DD-r²SCAN gives a complex of a substitutional Mg impurity at the Si site and a substitutional P impurity at the Si site (Mg$_{\mathrm{Si}}$–P$_{\mathrm{Si}}$) in α-quartz SiO$_2$ (P3$_2$21) (total magnetization (μB): 1 for q = +2, 0 for q = +1) (remark: it has rearranged away from the named sites) an ε(2+/+) − E$_v$ of 2.41 eV and an E$_c$ − ε(2+/+) of 8.17 eV.
r²SCAN+rVV10//rev-vdW-DF2 predicts that the reaction MoH2Cp2* → MoH2(Cp)* + (Cp)* on Mo(110) precovered with 1.1 (Cp) per nm² (1.75 nm² cell) (remark: the same calculation in rev-vdW-DF2 missed its lab check on clean surfaces' barriers; the clean surface was searched harder than the layer) has a change in transition-state energy from the clean surface, with both energies relative to the gas of 0.23 eV.